## gaseous YBr, name: yttrium monobromide
ωB97M-V//ωB97X-D3(BJ) results
Y 5s character of the orbital vacated on vertical ionization: 82 %
Y 4d character of the orbital vacated on vertical ionization: 10 %
hole-orbital weight outside the occupied free-atom shells (vertical ionization): 6 %
r.m.s. radius of the orbital that loses an electron on vertical ionisation: 2.1 Å

## gaseous YO, name: yttrium monoxide
ωB97M-V//ωB97X-D3(BJ) results
Y 5s character of the orbital vacated on vertical ionization: 85 %
hole-orbital weight outside the occupied free-atom shells (vertical ionization): 11 %
r.m.s. radius of the orbital that loses an electron on vertical ionisation: 2.2 Å

## gaseous YI2, name: yttrium diiodide
ωB97M-V//ωB97X-D3(BJ) results
Y 5s character of the orbital vacated on vertical ionization: 56 %
Y 4d character of the orbital vacated on vertical ionization: 28 %
hole-orbital weight outside the occupied free-atom shells (vertical ionization): 14 %
r.m.s. radius of the orbital that loses an electron on vertical ionisation: 1.9 Å

## gaseous Y(MeCp)2, name: bis(methylcyclopentadienyl)yttrium
ωB97M-V//ωB97X-D3(BJ) results
Y 5s character of the orbital vacated on vertical ionization: 50 %
Y 4d character of the orbital vacated on vertical ionization: 34 %
C 2p character of the orbital vacated on vertical ionization: 5 %
hole-orbital weight outside the occupied free-atom shells (vertical ionization): 11 %
r.m.s. radius of the orbital that loses an electron on vertical ionisation: 2.1 Å